In4AsP3 [P-43m] by r2SCAN+rVV10 → theoretical density 4.98 g/cm³, energy relative to the most stable decomposition products 4 meV per atom, cohesive energy per atom 3.38 eV/atom
Sc2Hf2ZrGe3 [Cmcm] by DFT (r2SCAN) → theoretical density 8.17 g/cm³, energy relative to the most stable decomposition products 32 meV per atom, cohesive energy per atom 5.59 eV/atom, density of states at the Fermi level 0.47 per eV per atom
Sn₂₆Pd₂₇Ti₂₅ [R3] by DFT (r2SCAN) → theoretical density 7.75 g/cm³, energy relative to the most stable decomposition products 30 meV per atom
IrTe₂ [P3̄m1] by r2SCAN+rVV10 → theoretical density 10.17 g/cm³, energy relative to the most stable decomposition products 37 meV per atom, cohesive energy per atom 4.51 eV/atom, density of states at the Fermi level 0.57 per eV per atom [lab value: density 10.3 g/cm³ (X-ray density)]
C40 NbSi₂ [P6₂22] by DFT (r2SCAN) → theoretical density 5.67 g/cm³, cohesive energy per atom 5.79 eV/atom, density of states at the Fermi level 0.338 per eV per atom [lab value: density 5.652 g/cm³ (CrSi2 type, X-ray)]
LiMg2Hf4B12H [R3m] by DFT (r2SCAN) → theoretical density 7.53 g/cm³, energy relative to the most stable decomposition products 29 meV per atom, cohesive energy per atom 6.07 eV/atom, density of states at the Fermi level 0.09 per eV per atom
Hg₃Rb₂C₂₂ [P2/m] by DFT (r2SCAN) → theoretical density 4.50 g/cm³, energy relative to the most stable decomposition products 30 meV per atom, cohesive energy per atom 6.34 eV/atom, density of states at the Fermi level 0.18 per eV per atom
KPa3P4 [R-3m] by DFT (r2SCAN) → theoretical density 7.19 g/cm³, energy relative to the most stable decomposition products 30 meV per atom, cohesive energy per atom 5.43 eV/atom, density of states at the Fermi level 0.68 per eV per atom
ordered Mg₀.₂₅Cd₀.₇₅Te [I4̄2m] by r2SCAN+rVV10 → theoretical density 5.28 g/cm³, energy relative to the most stable decomposition products 2 meV per atom, cohesive energy per atom 2.62 eV/atom
Cd4Se3S [I-42m] by DFT (r2SCAN) → theoretical density 5.34 g/cm³, energy relative to the most stable decomposition products 4 meV per atom, cohesive energy per atom 2.62 eV/atom
Tl₃GeS₃ [C2/m] by vdW-DF3-opt2 → theoretical density 5.54 g/cm³
AlPt₂Sr₂ [Immm] by DFT-PBEsol → theoretical density 8.49 g/cm³, energy relative to the most stable decomposition products 24 meV per atom, density of states at the Fermi level 0.45 per eV per atom
Zr₃Sb [P4₂/n] by DFT-PBEsol → theoretical density 7.34 g/cm³, energy relative to the most stable decomposition products 10 meV per atom, density of states at the Fermi level 0.80 per eV per atom
SnBa₂Li [Pnma] by DFT (r2SCAN) → theoretical density 4.44 g/cm³, energy relative to the most stable decomposition products 70 meV per atom, cohesive energy per atom 2.73 eV/atom, density of states at the Fermi level 0.13 per eV per atom
Ag4Bi7As8 [P21/m] by r2SCAN+rVV10 → theoretical density 8.63 g/cm³, cohesive energy per atom 2.88 eV/atom, density of states at the Fermi level 0.124 per eV per atom
Ag2HgSiSe4 [I-4] by r2SCAN+rVV10 → theoretical density 6.20 g/cm³, energy relative to the most stable decomposition products 20 meV per atom, cohesive energy per atom 3.13 eV/atom